Formula & Case & Functional & Remark & Result \\
\hline
Si(100)-(2×1):F with one F on each dimer atom & etch step (*Si)SiF3 + *Si-F → *Si + *Si + SiF4(g) (SiF4 leaving, with a neighbour's F; once the site has reacted with 2 F2), 1.18 nm² cell & HSE06-D3(BJ)//r2SCAN+rVV10 with a ωB97M-V cluster correction & r2SCAN+rVV10 missed its lab check on barriers & activation energy 1.55 eV; reverse barrier from the adsorbed products 0.89 eV \\
a-SiO2 surface with OH coverage of 4.1 nm⁻² & etch step (*O)2Si(OH)2 + H2O(g) → (*O)Si(OH)3 + *OH (H2O breaking the Si-O back bond; once the site has reacted with 1 H2O), at the Si that starts bonded to O at 1.62, O at 1.63, O at 1.63 and O at 1.64 Å, whose 1.63 Å bond breaks, 1.45 nm² cell & RPBE//r2SCAN+rVV10 & r2SCAN+rVV10 missed its lab check on barriers; a higher saddle may lie on the way; one patch of a glass that a learned potential made; one site of one small amorphous model; the surface is metastable, as it has a lower form & activation energy from the adsorbed state 1.72 eV; energy of the transition state with respect to the infinitely separated reactants 1.36 eV; E_a,rev 1.64 eV \\
otherwise H-terminated Si(001)-(2×1) & reaction BH2* + H* → BH* + H2(g) (elimination from an adsorbed fragment; the group's H leaves with the other site's H) at the two atoms of one dimer (Ge-BH2 and Ge-H), 2.36 nm² cell & HSE06-D3(BJ)//r2SCAN+rVV10 & not checked against measurements; other bonds change too; the surface rearranged as it relaxed & activation barrier from the start of the path 1.63 eV; reverse barrier from the adsorbed products 0.13 eV \\